HSE12s predicts that CsAu2P(010) in Cmcm (film 21.6 angstroms in thickness) has an IP of 3.50 eV. DFT (LDA) gives a slab cut parallel to the (100) plane of CdHgS2 (roughly 10 Å in thickness, a {110} face of the cubic parent, outermost sulfur substituted with selenium) an IP of 5.51 eV.